Computed values

| formula | functional | remark | reaction energy of Ga-for-Si substitution by GaH3 gas, with 3/2 H2(g) and solid Si as by-products [eV] | segregation energy ΔE_seg referenced to a like site 4.5 Å beneath the surface (negative values favour this site) [eV] |
|---|---|---|---|---|
| Ga in place of one Si atom in the top plane of the Si-terminated hexagonal MoSi2(10-11) surface | rev-vdW-DF2 | this method missed its lab check on pure metals | -1.46 | -0.46 |